DFT results

ClErMoO4 (space group No. 12), V_{Er}, at the defect's most favorable μ limit
functional: r²SCAN with HSE06 band edges
remark: further charges may be stable
formation energy with Fermi level in mid gap: 4.76 eV

Se6Sn2Ta (space group No. 12)
functional: r²SCAN+rVV10
layer thickness between outermost nuclei: 3.23 Å
layer spacing in the crystal: 6.24 Å
shortest contact between layers: 3.67 Å